Calculated properties

crystal  system  functional  remark  shortest bond length Ru-Ru [Å]  longest bond length Ru-Ru [Å]  bond length Ru-Mo (to the adsorbate) [Å]
pristine Ru(0001)  surface Ru atom (bonded to 9 Ru, and to Mo of the adsorbate; level with the adsorbate-free surface's top heavy atom) beside reacted MoOCl4 (split into ClMoO (on Ru) and 3 × Cl (on Ru)), coverage = 0.99/nm2  r2SCAN+rVV10  other products may be lower  2.61  2.85  2.30